compound & symmetry & theory & volume [A^3/atom] \\
\hline
cubic Ti$_4$N & Pm$\bar{3}$m, No. 221 & BLYP & 15 \\